Calculated properties

Formula & Case & Method & Remark & Hubbard U of the defect level, U_eff, with q = -3 as the middle charge state [eV] \\
\hline
a Si vacancy near the interface of SiO2 on 4H-SiC(1-100) & 0.2 Å into the 4H-SiC from interface 2, at a site bonded to 3 C + 1 O & hybrid DFT (HSE06) & one site in one model; this method missed its lab check & 0.55 \\